Q: What does DFT (PBEsol) give for MgGeSe$_{2}$ (P$\bar{3}$m1, No. 164)?
A: The directionally averaged hole effective mass (harmonic mean) is 0.376 m_e, the G$_{Hill}$ is 36.81 GPa, the modulus of elasticity (Hill average) is 92.79 GPa, the second-order elastic constant C$_{11}$ is 107.2 GPa and the second-order elastic constant C$_{12}$ is 42.06 GPa.

Q: What does AM05 give for Rb$_{2}$HfBr$_{4}$I$_{2}$ (C2/m, No. 12) (remark: doubtful)?
A: The directionally averaged hole effective mass (harmonic mean) is 2.501 m_e.

Q: What does TPSS give for Cd$_{3}$HgSSeTe$_{2}$ (Cm, No. 8)?
A: The directionally averaged hole effective mass (harmonic mean) is 0.112 m_e.

Task: estimate the TASK result for CaRu$_{2}$S$_{6}$ (P$\bar{3}$1m, No. 162).
Answer: directionally averaged hole effective mass (harmonic mean) 0.525 m_e

Task: estimate the vdW-DF2 result for KBrCl$_{2}$ (R$\bar{3}$m, No. 166).
Answer: directionally averaged hole effective mass (harmonic mean) 1.896 m_e, G$_{Hill}$ 3.32 GPa, modulus of elasticity (Hill average) 9.32 GPa, second-order elastic constant C$_{11}$ 19.51 GPa and second-order elastic constant C$_{12}$ 16.69 GPa

Task: estimate the DFT-LDA result for MgHgZn$_{2}$S$_{4}$ (R3m, No. 160).
Answer: directionally averaged hole effective mass (harmonic mean) 0.408 m_e

Task: estimate the HSE06 hybrid DFT result for BaSr$_{2}$CaS$_{4}$ (Cmmm, No. 65).
Answer: directionally averaged hole effective mass (harmonic mean) 0.538 m_e and ΔH$_{mix}$ relative to BaSr$_{3}$S$_{4}$ (Cmmm) and BaCa$_{3}$S$_{4}$ (Cmmm) -4.348 meV per atom

Q: What does DFT (PBEsol) give for ordered Ba$_{0.5}$Sr$_{0.5}$O$_{2}$ (Pmmm, No. 47) (superlattice, 1/1 stacking) (remark: doubtful)?
A: The directionally averaged hole effective mass (harmonic mean) is 0.942 m_e.

Task: estimate the r²SCAN+rVV10 result for SnZnSe$_{2}$ (R3m, No. 160).
Answer: directionally averaged hole effective mass (harmonic mean) 0.335 m_e

Q: What does mBEEF give for Na$_{3}$BiS$_{4}$ (I$\bar{4}$2m, No. 121) (remark: doubtful)?
A: The directionally averaged hole effective mass (harmonic mean) is 2.287 m_e.

Q: What does MS2 give for YTeI (P4/nmm, No. 129)?
A: The directionally averaged hole effective mass (harmonic mean) is 0.401 m_e.

Task: estimate the optB88-vdW result for Na2SeI4 (I4/mmm).
Answer: directionally averaged hole effective mass (harmonic mean) 1.539 m_e

Task: estimate the vdW-DF-C09 result for YSeCl (F-43m) (remark: doubtful).
Answer: directionally averaged hole effective mass (harmonic mean) 0.676 m_e

Q: What does SOGGA11 give for Pb$_{2}$SrS$_{3}$ (Immm, No. 71)?
A: The directionally averaged hole effective mass (harmonic mean) is 0.260 m_e, the G$_{Hill}$ is 27.99 GPa, the modulus of elasticity (Hill average) is 70.93 GPa, the ν (Hill average) is 0.267 and the longitudinal sound velocity v$_{l}$ (polycrystalline) is 3.773 km/s.

Q: What does HSE06 hybrid DFT give for Al2In2AsSb3 (C2)?
A: The directionally averaged hole effective mass (harmonic mean) is 0.147 m_e and the ΔH$_{mix}$ relative to In$_{4}$AsSb$_{3}$ (I$\bar{4}$2m) and Al$_{4}$AsSb$_{3}$ (I$\bar{4}$2m) is 1.386 meV per atom.

Q: What does rMGGAC give for Rb$_{4}$TeHI (I4mm, No. 107) (remark: doubtful)?
A: The directionally averaged hole effective mass (harmonic mean) is 1.604 m_e.